With DFT (PBEsol), we obtain for Ge incorporated on the Bi sublattice (site 1 of 2) in La$_4$Bi$_3$Te (#139) (1 in 12) a ΔE$_{sub}$ of 0.5 eV.